DFT results

crystal; symmetry; case; functional; remark; result
Cu atom dissolved interstitially in amorphous Zr2Al2O7; -; E_F = E_g/2 above the VBM; HSE06 on r2SCAN geometries; "not checked against measurements; a learned potential made the glass"; energetically favoured charge state 1 e
GaAs; F-43m, no. 216; ordered alloy with carbon at a site fraction x = 1/8 on the arsenic sublattice, Ga8As7C (F-43m), uncharged cell, stretched in the [111] direction with all other strains free to relax; r²SCAN; -; "strain perpendicular to both the pulling direction and [1-10] at 1% axial extension -0.2 %; strain perpendicular to both the pulling direction and [1-10] at 2.5% axial extension -0.5 %; strain perpendicular to both the pulling direction and [1-10] at 5% axial extension -1.0 %; strain perpendicular to both the pulling direction and [1-10] at 7.5% axial extension -1.4 %; strain perpendicular to both the pulling direction and [1-10] at 10% axial extension -1.7 %; strain perpendicular to both the pulling direction and [1-10] at 12.5% axial extension -1.9 %"